rhodium zinc germanide (Rh2ZnGe) (Fm-3m, #225), (1 1 0) surface, 4.2 Å thick layer | HSE06 hybrid DFT | work function 4.70 eV